{"formula": "an adlayer of NH on Si-terminated TaSi2(10-12)", "case": "1.53 nm² cell", "xc": "r²SCAN+rVV10//rev-vdW-DF2", "remark": "not checked against measurements; the surface itself rearranges; at best metastable in rev-vdW-DF2", "E_form per adsorbate (mean, 16.4 nm⁻², reference states NH3(g), H2(g)) [eV]": -0.49}
{"formula": "O on the clean (001) surface of monoclinic HfO2", "case": "coverage 0.95 per nm²", "xc": "r²SCAN+rVV10", "remark": "the surface is metastable, as it has a lower form", "shortest bond from adsorbate O to surface Hf [Å]": 2.09, "shortest bond from adsorbed O to substrate O [Å]": 1.49}